First-principles data

| formula | case | method | remark | log10 of the net turnover frequency in s⁻¹ at 150 °C, neglecting competing reactions | log10 of the net turnover frequency in s⁻¹ at 250 °C, neglecting competing reactions | log10 of the net turnover frequency in s⁻¹ at 350 °C, neglecting competing reactions | log10 of the net turnover frequency in s⁻¹ at 450 °C, neglecting competing reactions |
|---|---|---|---|---|---|---|---|
| non-crystalline SiO2 with 4.1 surface OH groups per square nanometer | reaction HCOOH → O2CH* + H* (by O-H scission, opening one of the surface's Si-O bonds), supercell area 1.45 nm², p_gas = 10 Pa | transition-state theory on rev-vdW-DF2//r²SCAN+rVV10 | this method missed its lab check on sticking probabilities; a lower path may exist; one patch of a glass that a learned potential made; the product can fall back, so it assumes a further step that takes 1 s; the slab has a lower form; with estimated vibrations | -5.4 | -5.3 | -6.7 | -7.8 |
| β-Si3N4(0001) surface with OH and NH densities of 6.0 and 6.0 nm⁻², respectively | reaction C4H12NOSi* + H* → C4H13NOSi at a full inhibitor layer of bis(dimethylamino)dimethylsilane (bound by SiMe2(NMe2)2 + H* → SiC4H12N* + C2H7N; 2.0 per nm²), A = 1.50 nm² per cell | transition-state theory on r²SCAN+rVV10 | this method missed its lab check on layers' densities and losses; the adsorbed product is no minimum; the product isn't quite the equation's; the products lie above the transition state; the slab has a lower form | -32.1 | -22.1 | -15.3 | -10.5 |